DFT results

Task: estimate the r2SCAN result for Ca<sub>2</sub>Ir<sub>4</sub>AlGe<sub>3</sub> in P-4m2.
Answer: unscreened Drude plasma frequency ħω_p 3.97 eV, smallest principal value of unscreened ħω_p 2.93 eV, lowest plasmon energy 18.21 eV, plasmonic FOM (−Re ε/Im ε) at 633 nm 0.15, opaque-surface solar absorptance α<sub>sol</sub> 42 % and luminous transmittance T<sub>lum</sub> for a 10 nm thin film 29 %

Q: What does r2SCAN give for LaZn<sub>10</sub>Al<sub>2</sub> in Fmmm?
A: The unscreened Drude plasma frequency ħω_p is 5.00 eV, the smallest principal value of unscreened ħω_p is 4.52 eV, the lowest plasmon energy is 12.87 eV, the plasmonic FOM (−Re ε/Im ε) at 633 nm is 0.41, the opaque-surface solar absorptance α<sub>sol</sub> is 29 % and the luminous transmittance T<sub>lum</sub> for a 10 nm thin film is 9 %.

Q: What does r2SCAN give for Sc5Mo2C7 in Cmmm?
A: The unscreened Drude plasma frequency ħω_p is 2.42 eV, the smallest principal value of unscreened ħω_p is 1.29 eV, the lowest plasmon energy is 12.26 eV, the opaque-surface solar absorptance α<sub>sol</sub> is 55 %, the luminous transmittance T<sub>lum</sub> for a 10 nm thin film is 29 % and the width of the photon-energy range with hyperbolic dispersion is 0.08 eV.

Task: estimate the r2SCAN result for CaCu<sub>6</sub>In<sub>6</sub> in Immm.
Answer: unscreened Drude plasma frequency ħω_p 5.45 eV, smallest principal value of unscreened ħω_p 4.99 eV, lowest plasmon energy 12.11 eV, plasmonic FOM (−Re ε/Im ε) at 633 nm 0.43, opaque-surface solar absorptance α<sub>sol</sub> 29 % and luminous transmittance T<sub>lum</sub> for a 10 nm thin film 17 %

Q: What does r2SCAN give for Ti3Al5 in Pmmm?
A: The unscreened Drude plasma frequency ħω_p is 3.84 eV, the smallest principal value of unscreened ħω_p is 3.49 eV, the lowest plasmon energy is 16.61 eV, the plasmonic FOM (−Re ε/Im ε) at 633 nm is 0.02, the opaque-surface solar absorptance α<sub>sol</sub> is 43 % and the luminous transmittance T<sub>lum</sub> for a 10 nm thin film is 24 %.

Q: What does r2SCAN give for Ca<sub>5</sub>Au<sub>3</sub> in I4/mcm?
A: The unscreened Drude plasma frequency ħω_p is 3.03 eV, the smallest principal value of unscreened ħω_p is 2.90 eV, the plasmonic FOM (−Re ε/Im ε) at 633 nm is 1.1, the opaque-surface solar absorptance α<sub>sol</sub> is 30 %, the luminous transmittance T<sub>lum</sub> for a 10 nm thin film is 44 % and the mean imaginary part of the interband dielectric function from 800 to 2500 nm is 37.

Task: estimate the r2SCAN result for SrAgAu<sub>2</sub>Ga<sub>2</sub> in P-3m1.
Answer: unscreened Drude plasma frequency ħω_p 6.07 eV, smallest principal value of unscreened ħω_p 3.12 eV, lowest plasmon energy 11.33 eV, plasmonic FOM (−Re ε/Im ε) at 633 nm 0.30, opaque-surface solar absorptance α<sub>sol</sub> 35 % and luminous transmittance T<sub>lum</sub> for a 10 nm thin film 27 %

Q: What does r2SCAN give for Ca<sub>3</sub>Sn in P6<sub>3</sub>/mmc?
A: The unscreened Drude plasma frequency ħω_p is 2.13 eV, the smallest principal value of unscreened ħω_p is 1.97 eV, the lowest plasmon energy is 10.97 eV, the opaque-surface solar absorptance α<sub>sol</sub> is 52 %, the luminous transmittance T<sub>lum</sub> for a 10 nm thin film is 21 % and the width of the photon-energy range with hyperbolic dispersion is 0.00 eV.